Crystal & Symmetry & System & Method & net magnetization [μB/atom] & observed \\
\hline
KGeVCl$_6$ & C2 & uudd state & DFT-r2SCAN & 0.00 & - \\
Co2ScO6 & P-31m & on the lattice of Co2BiO6 & DFT (LDA) & 0.33 & - \\
Na$_2$CoF$_6$ & Fm$\bar{3}$m & - & DFT-HSE06 & 0.11 & - \\
Co$_6$Ge$_5$Al & Cmmm & - & DFT-HSE06 & 0.47 & - \\
WV$_3$O$_8$ & Cmmm & (001) plane strained biaxially by -2% & DFT-r2SCAN & 0.42 & - \\
MnFe$_2$Ni$_2$Ir$_7$ & Cmm2 & - & DFT-HSE06 & 1.18 & - \\
Zn2CrAl3O8 & R-3m & - & PBEsol+SOC & 0.21 & - \\
GdNiPd$_3$In & R3m & - & DFT-r2SCAN & 1.16 & - \\
Hf$_2$CoAl$_3$ & P6$_3$/mmc & - & DFT-PBEsol & 0.18 & - \\
AuCuFe$_2$O$_4$ & P$\bar{6}$m2 & +2.4% equibiaxial strain in (0001), other strain components zero & SCAN+rVV10 & 1.24 & - \\
R-phase BiFeO$_3$ & - & shear strain of +3.6% between the [1$\bar{1}$00] and [11$\bar{2}$0] directions & DFT-PBEsol & 0.00 & BiFeO3 (perovskite): saturation moment per atom = 0.01 μB (in a saturating field, 5 K, weak ferromagnetism of canted antiferromagnet, epitaxial film, SQUID magnetometry) \\
Li$_3$CrH$_6$ & C2/m & - & HSEsol & 0.30 & - \\
TiNiSi-type MnCoGe & - & - & DFT (LDA) & 1.11 & saturation moment per atom = 1.38 μB (TiNiSi type) \\
RbPrS2 & R-3m & - & DFT (LDA) & 0.50 & - \\
wolframite-type NiMoO$_4$ & - & uniaxially strained by +1.6% along [010], zero transverse strain & DFT-r2SCAN & 0.33 & - \\
C10H2CuF12O4 & P-1 & at 3 GPa & HSE06+D3(BJ) & 0.03 & - \\